Computed values

F migration by the interstitial mechanism in Ni2Al3 in P-3m1 (in the slowest direction, along [001]) was studied in r2SCAN+rVV10 + harmonic transition-state theory on rescaled r2SCAN geometries and vibrations (remark: not checked against measurements; the barrier within one plane is at rougher settings; one saddle of the network is mostly a move of host atoms, with an assumed prefactor; one hop wasn't confirmed by a DFT saddle, so a barrier may be higher; reaching this path from the most stable site may cost more), where its log10 of the diffusion coefficient in m²/s at 100 °C equals -53.5, its log10 of the diffusion coefficient in m²/s at 400 °C equals -32.1, its log10 of the diffusion coefficient in m²/s at 800 °C equals -22.3, its Arrhenius activation energy E_a of diffusion at 400 °C equals 3.54 eV and its log10 of the diffusion pre-exponential factor D_0 (m²/s) at 400 °C equals -5.6.